Formula; Space group; Case; Functional; Remark; Result
nitrogen substituting for oxygen in amorphous InGaZnO₄; -; O site originally coordinated by Ga (1.84 Å), Zn (1.96 Å) and In (2.19 Å); HSE; "a learned potential made the glass; not checked against measurements, and a related check on crystals missed; a single hole may be bound too weakly; one site in one model; includes a lasting rearrangement of the glass"; "(+/0) thermodynamic transition level below the conduction band edge 1.23 eV; (0/−) thermodynamic transition level below the conduction band edge 0.42 eV; (+/0) thermodynamic transition level above the valence band edge 1.35 eV; (0/−) thermodynamic transition level above the valence band edge 2.16 eV"
wolfram; Im-3m; freestanding nanowire (growth direction [100], diameter 0.62 nm), 6 atoms per unit cell; PBEsol on rescaled r2SCAN geometries; -; N(EF) 1.26 states/(eV atom)
boron nitride; F-43m; In replacing B, neutral charge state; r²SCAN; -; "nearest-neighbor In–N distance (4 N atoms) 1.92 angstrom; longitudinal force constant ΦL(In–N) for the 4 N atoms nearest to In 26.1 eV/Å²"
tetragonal (P42/nmc) Hf0.5Zr0.5O2 with Ge on 3.12% of the cation sites and Ti on 3.12% of the cation sites; -; stress-free, one quasi-random Hf15Zr15GeTiO64 cell; r2SCAN+rVV10; -; cell volume normalized per cation site 33.23 Å³
diamond (Fd-3m) with B on 1.56% of the C sites (2.8×10²¹ cm⁻³); -; periodic array of neutral dopants, at the undoped r2SCAN lattice, no spin-orbit coupling; HSE06 on r2SCAN geometries; this method missed its lab check; "optical effective mass of the valence-band holes 0.516 m_e; intraband plasma frequency 2.72 eV"
w-aluminium nitride; -; N self-interstitial, charge 0, spin 1/2, about Cs symmetry, nucleus: Al with 4 N at 1.87 to 1.90 Å, 4.44 Å from the atom with the most spin, mean of 2 alike; DD-PBE0 on HSE06 geometries; -; "²⁷Al CQ 2.38 MHz; spin density integrated over the atom's Voronoi cell 0.002 electrons"
wurtzite-phase ZnO(0001), hydroxylated at 5.6 bridging OH per nm², with a subsequently adsorbed load of 3.7 HCl per nm²; -; 1.08 nm² surface cell; r2SCAN+rVV10; "a rebuilt layer, which a real surface needn't reach; the polar slab has an unscreened field"; "pre-modification mean Bader charge of surface O that becomes bonded to 1 added H -1.25 e; average Bader charge on surface O atoms with 1 added H, after surface modification -1.24 e; mean O–Zn back-bond length before modification, for back bonds that stay intact, surface O bonded to 1 of the added H 2.144 angstrom; average length of the unbroken O–Zn back bonds after surface modification, for surface O atoms with 1 added H attached 2.017 angstrom"
the gas-phase ion-pair formation e⁻ + SiF2(OEt) → SiF(OEt)⁺ + F⁻ + e⁻; -; -; CCSD(T)//ωB97X-D3(BJ); not checked against measurements; thermodynamic energy threshold E_thr at 0 K 10.54 eV
wurtzite ZnO with S on 4.17% of the anion sites; -; stress-free, Zn48O46S2 cell; HSE; not checked against measurements; thickness coupling coefficient kt² 6.8 %
beta-gallia; -; Ca replacing Ga, defect charge -1, Ga site with CN = 6, host d(Ga–O) = 1.94–2.07 Å; r²SCAN; such values missed their lab check; "oxygen 1s initial-state core-level shift (CLS) in binding energy with respect to the pristine crystal, for the one atom with the lower value among 2 inequivalent types 2.2 Å from the center of the defect -1.20 eV; O 1s BE(defective) − BE(pristine), initial state only, 2-atom mean for the higher-valued of 2 kinds of site at 2.2 Å from the defect centre -1.12 eV; oxygen 1s initial-state core-level shift (CLS) in binding energy with respect to the pristine crystal, for the one atom with the lower value among 2 inequivalent types 2.3 Å from the center of the defect -0.89 eV; O 1s BE(defective) − BE(pristine), initial state only, 2-atom mean for the higher-valued of 2 kinds of site at 2.3 Å from the defect centre -0.82 eV; initial-state O 1s core-level binding energy shift relative to the pristine crystal for an atom 3.2 Å from the defect center -0.09 eV"
orthorhombic Hf₀.₅Zr₀.₅O₂ film between (001)-oriented tungsten electrodes; -; model's only O atom bonded to three Zr and one W in the orthorhombic Hf0.5Zr0.5O2 in a stack; PBEsol on r2SCAN geometries; "atoms' shifts narrowly missed their lab check; one small model of the interface; the shift's zero is unsure by a few tenths of an eV"; initial-state O 1s binding-energy shift (relative to the mean line 3 to 5.5 Å from the metal in the orthorhombic Hf0.5Zr0.5O2) 0.45 eV
indium gallium oxide (amorphous, 3 In per 1 Ga); -; "In atom (bonded to 5 O; to 6 O without the defect; 3.42 Å from the defect) at an O vacancy holding one H (charge +1; as H on metal; the missing O was bonded to 4 In; nearest metals In at 2.1 Å, In at 2.2 Å, In at 2.3 Å, In at 3.0 Å and Ga at 3.3 Å)"; r²SCAN; "such values missed their lab check, which had only other elements; a learned potential made the glass"; "¹¹⁵In quadrupolar coupling constant C_Q 273 MHz; asymmetry parameter η of the electric field gradient tensor 0.42"
splitting of chemisorbed CH₂NH into adsorbed CHNH and a hydrogen adatom on Al-terminated Al₃Ti(110); -; -; rev-vdW-DF2; not checked against measurements; energy change of the surface reaction, each species adsorbed on its own 0.26 eV
gas-phase abstraction pathway from GeH₄ + H to GeH₃ + H₂; -; -; CCSD(T)//ωB97X-D3(BJ); -; enthalpy change from reactants to products at 298 K -74.5 kJ/mol
product complex of the gas-phase abstraction Pt(acac)2 + OH → Pt(CH3C(O)CHC(CH2)O)(acac) + H2O; -; "doublet; acac: acetylacetonate"; PBE0-D3(BJ)//ωB97X-D3(BJ); not checked against measurements; enthalpy minus the summed enthalpies of the isolated reactants, all at 298 K -125.9 kJ/mol
rutile TiO2; -; (111) film clamped to the lattice of RuO2, space group Cm, the ideal rutile cell's axes a ≤ b; LDA; "the same calculation in PBEsol on the r2SCAN+rVV10 structure missed its lab check; its symmetry isn't settled"; "electronic dielectric constant along a 7.40; high-frequency relative permittivity ε∞ in the b direction 7.40; optical dielectric constant along the c axis 8.65"
AlLu; Pbcm; r2SCAN cell and atomic positions, with b > a > c; HSE06 + Boltzmann transport with a constant mean free path; not checked against measurements; "orbital MR (B ⊥ I, Bλ = 100 T nm, three-axis average) 4.0 %; orbital MR (B ⊥ I, Bλ = 1000 T nm, three-axis average) 93 %; longitudinal orbital magnetoresistance Δρ/ρ at Bℓ = 100 T nm, averaged over three axes 1.5 %; longitudinal orbital magnetoresistance Δρ/ρ at Bℓ = 1000 T nm, averaged over three axes 19 %"
reaction Rh(Cp)* → Rh(cyclo[CCHCHCHCH])* + H* on Rh(211); -; -; optB88-vdW//rev-vdW-DF2; this method puts whole depositions too far uphill; energy change of the surface reaction, each species adsorbed on its own 0.24 eV
SiH₂Cl(ads) → SiHCl(ads) + H(ads) on CoSi(100) with mixed Co/Si termination; -; -; rev-vdW-DF2; -; "stretched Si-H bond length in the TS geometry (bond breaking) 2.37 angstrom; imaginary frequency of the transition state (magnitude, rigid slab) 285 cm-1; net adsorbate charge at the transition state from Bader analysis -0.02 e; zero-point energy correction to the forward activation energy -0.06 eV"
silicon nitride wet-etch step in which aqueous HF with H₃PO₄ breaks the Si-N bond of the model cluster Si(OH)₃-NH₂; -; 3 additional explicit water molecules, 1 M preassociated etchant, associative pathway; LC-ωPBE-D3(BJ)/SMD//B3LYP-D4; "this method missed its lab check; ωB97M-V's Si-N barriers are far below those from measured etch rates"; "largest free energy barrier at 25 °C measured from the reactants or any preceding minimum 31.6 kJ/mol; log10 of the pseudo-first-order Eyring rate constant per bond in s⁻¹ at 25 °C and 1 mol/L preassociated etchant 7.2"
amorphous phase of Si₄O₅N₂; -; one HCl molecule, passing through a ring of 7 Si, 3 N and 4 O at one periodic cell's bottleneck, centred 2.23 Å from the nearest atom of the undisturbed structure, closest contact 1.62 Å between H of the gas and O of the glass; r2SCAN+rVV10; "a learned potential made the glass; for the intact gas, which may also react with the glass; the top is approximate, as no saddle converged"; "distance covered in the barrier-crossing hop 6.9 angstrom; maximum displacement of any glass atom between the initial and final states of the hop 0.3 angstrom; activation energy for that single hop out of the shallower well (coarser computational settings) 1.00 eV; saddle-point energy of that single hop relative to its lower-energy endpoint (lower-precision settings) 1.37 eV"
gaseous F; -; name: fluorine atom; ωB97M-V//ωB97X-D3(BJ); not checked against measurements; EA_adiab 3.34 eV
Si(100)-(2×1) surface with one NH₂ and one H per dimer (all NH₂ on the same side of the dimer row); -; etch step (*Si)2(*SiH)Si(NH2) + HF(g) + H2O(g) → (*Si)(*SiH)SiF(NH2) + *SiH + H2O(g) (HF breaking the Si-Si back bond, with H2O as the proton's relay), 1.18 nm² surface cell; HSE06-D3(BJ)//r2SCAN+rVV10 with a ωB97M-V cluster correction; r2SCAN+rVV10 missed its lab check on barriers; "activation barrier relative to the adsorbed reactants 2.33 eV; ΔE‡ measured from the separated reactants 1.09 eV; reverse activation energy relative to the adsorbed products 2.19 eV"
scission of AlCl₃I* into AlCl₃* and I* on γ-TiAl(110) terminated by Al; -; -; rev-vdW-DF2; this method puts whole depositions too far uphill; energy change of the surface reaction, each species adsorbed on its own -0.64 eV